Calculated properties

| formula | symmetry | theory | self-consistent r2SCAN anisotropy field [T] | magnetic hardness parameter κ (self-consistent r2SCAN) | upper bound on (BH)_max from self-consistent r2SCAN [kJ/m³] | r2SCAN saturation magnetization μ_0M_s [T] |
|---|---|---|---|---|---|---|
| monoclinic Co1 Fe2 Ir1 Y2 | No. 12 | r²SCAN | 11.1 | 2.83 | 95 | 0.69 |
| Y2Fe3Ir | R-3m | r²SCAN | -3.4 | 0.00 | 0 | 0.77 |
| Fe5CoGeP2 | Pm | r²SCAN | 1.2 | 0.70 | 319 | 1.27 |
| hexagonal Laves phase HfFe2 | - | r²SCAN | -1.3 | 0.00 | 0 | 0.98 |